{"compound": "Pd7Au", "space_group": "Fm-3m", "system": "Pt_Pd (next to 2 Au and 10 Pd), 1 in every 28 substituted", "method": "PET-OMat-S (machine-learned potential)", "substitution energy E_sub [eV]": -0.04}
{"compound": "D022 VPd3", "space_group": "I4/mmm", "system": "Mo_V, 1 in every 8 substituted", "method": "GGA-PBEsol", "remark": "doubtful", "substitution energy E_sub [eV]": 0.62}
{"compound": "MgCr2O4", "space_group": "I4_1/amd", "system": "Ni_Cr, 1 in every 8 substituted", "method": "GGA-PBEsol", "substitution energy E_sub [eV]": 2.95}
{"compound": "WO3", "space_group": "P2_12_12_1", "system": "Nb_W, 1 in every 8 substituted", "method": "HSE", "remark": "doubtful: the run may have ended in a false, metastable or unconverged electronic or spin state", "substitution energy E_sub [eV]": 0.71}
{"compound": "Rh2Pt7", "space_group": "P-31m", "system": "Ni_Pt (next to 6 Pt and 6 Rh), 1 in every 21 substituted", "method": "vdW-DF", "remark": "doubtful: it includes the strain energy of another functional's geometry", "substitution energy E_sub [eV]": -0.30}
{"compound": "RuO3", "space_group": "P6_322", "system": "P_O, 1 in every 18 substituted", "method": "r²SCAN+rVV10", "remark": "doubtful: it includes the strain energy of another functional's geometry", "substitution energy E_sub [eV]": -2.78}
{"compound": "A15 Mo3Si", "system": "In_Si, 1 in every 8 substituted", "method": "GGA-PBEsol", "substitution energy E_sub [eV]": 2.14}
{"compound": "Ti2Mo4Si5", "space_group": "C2/c", "system": "Al substituting for Si (next to 6 Mo, 3 Si and 1 Ti), 1 in 20", "method": "r²SCAN", "substitution energy E_sub [eV]": 0.33}